Computed values

Compound  Space group  System  Functional  Bandgap of the input band structure (HSE06 with spin-orbit coupling, negative if the bands overlap) [eV]
CsRhTe₂  #194  temperature: 600, bands: hse06, doping: 21  r2SCAN's bands fitted to HSE06's (with spin-orbit coupling)  0.91
AgHg2AlTe4  Pc  temperature: 300, bands: hse06, doping: 19  r2SCAN's bands fitted to HSE06's (with spin-orbit coupling)  0.77